Calculated properties

Crystal & Case & Functional & Remark & Vacuum-level change caused by the adsorbate [eV] \\
\hline
Si$_{2}$H$_{6}$ on an initially clean (10$\bar{1}$0) surface of AlN & adsorbed without dissociation, 1.08/nm² & r2SCAN+rVV10 & at best metastable, as a reacted form is lower in r2SCAN+rVV10 & -0.62 \\